Computed values

According to HSE06 on r2SCAN+rVV10 geometries, a free-standing (101) slab of polar orthorhombic (Pca21) Hf0.5Zr0.5O2 with 8 cation layers (c as the polar axis, Hf layers alternating with Zr layers, 37 Å² surface cell with 1 H⁺ bound to the negative side and 1 NH2⁻ to the positive side) (remark: not checked against measurements; the bare film is only metastable) has a ΔE_rxn per pair of charges added to the faces (clean-slab reference, NH3 consumed, exothermic if negative) of -2.143 eV. According to one-shot HSE06 on r2SCAN+rVV10 orbitals and geometries, a substrate-free ZrO2 film 5 cation layers thick, cut parallel to the (111) plane of the cubic Fm-3m crystal (45 Å² surface cell, 2 H2O added to each of the top and bottom faces) (remark: the same calculation in r2SCAN+rVV10 missed its lab check; the film left that phase as it relaxed, and what it became depends on the search; the bare film was held to its symmetry) has an average adsorption energy E_ads per H2O molecule, referenced to the clean slab (negative if favourable) of -1.409 eV.